Compound  Space group  Case  Method  Remark  Result  lab value
galena (lead sulphide)  Fm-3m, #225  -  hybrid DFT (HSE06)  -  calculated largest eigenvalue gap in the neighborhood of the Fermi level 0.710 eV; calculated energy separation between the highest filled and lowest empty states 0.710 eV  band gap 0.4 eV (galena)
SnGeS2Se2  P21/m  -  PBE+D3(BJ)  -  lattice parameter a 6.305 Å; length of lattice vector b 3.639 Å; unit-cell parameter c 11.74 Å; theoretical density 5.098 g cm⁻³; average nearest-neighbor distance 2.519 Å; lattice angle β of the conventional cell 90.42 deg  -
AgPd<sub>2</sub>AuSn<sub>2</sub>  P-3m1, #164  (10-10) slab, d<sub>slab</sub> = 16.1 Å  DFT (r2SCAN)  doubtful: the cells may differ in a second way, such as a distortion that only some of them made, so their differences needn't come from the stated change  density of states within about 0.2 eV of the Fermi energy 0.325 states/eV per atom  -
dinickel boride  I4/mcm, #140  (100) slab, d<sub>slab</sub> = 5.0 Å  MACE-MPA-0 (machine-learned potential)  -  surface formation energy 3.1 J/m²  -
GaInO3  R3c  (11-20) surface, 7.9 Å film  HSE06@PBE  -  electron affinity (EA) 5.3 eV  -
α-tin  -  (110) slab, 14.1 Å film with H-terminated surfaces  PET-OMat-S (machine-learned potential)  -  surface formation energy with respect to the bulk and H<sub>2</sub> molecules 0.414 J/m²  -
WMoTe3S  -  sheet  Stillinger-Weber (force field)  -  mixing enthalpy ΔH<sub>mix</sub> with respect to WMoTe<sub>4</sub> and WMoS<sub>4</sub> in the same 2D structure 73.53 meV atom⁻¹  -
HfZrCN  P3m1, #156  tungsten substitutional on zirconium (WZr), dopant: W, 11.1%  vdW-DF  -  density of states within about 0.4 eV of the Fermi energy 0.306 states/eV per atom  -
NiNbO4  P2/c  (001) surface, 9.9 Å film  DFT (r2SCAN)  -  highest spin magnetic moment among all atomic sites 0.855 Bohr magnetons  -
TiPt<sub>2</sub>PdSi<sub>4</sub>  Pm, #6  -  DFT (LDA)  -  density of states within about 0.4 eV of the Fermi energy 0.503 states/eV per atom  -
AuCd3  Pm-3m  (111) surface, 9.8 Å film  revPBE  -  vacuum work function 4.1 eV  -
PbCdSeTe  R3m  (11-20) surface, 6.5 Å film  PET-OMat-S (machine-learned potential)  -  surface formation energy 0.2 J/m²  -
CdHgSeTe  R3m  (11-20) surface, 6.8 Å film  MACE-MPA-0+D3(BJ) (machine-learned potential)  -  surface formation energy 0.3 J/m²  -
SnPtS<sub>2</sub>Se<sub>2</sub>  Pm, #6  sheet, layer number N = 1  SevenNet-l3i5+D3(BJ) (machine-learned potential)  -  formation enthalpy -0.3 eV atom⁻¹  -
Zn<sub>6</sub>Te<sub>5</sub>Se  P31m, #157  -  DFT (PBEsol)  -  calculated largest eigenvalue gap in the neighborhood of the Fermi level 1.082 eV; calculated energy separation between the highest filled and lowest empty states 1.082 eV  -
TaNbN<sub>2</sub>  Pm, #6  neutral vacancy on the tantalum sublattice (VTa) (site 3 of 3), calculated in a cell of 24 atoms  DFT (PBE)  -  density of states within about 0.4 eV of the Fermi energy 0.253 states/eV per atom  -